Computed values

With r²SCAN+rVV10, we obtain for LaSbSn2 in P4/mmm a product of resistivity and electron mean free path along the least favourable axis of 12.5 ×10⁻¹⁶ Ω m².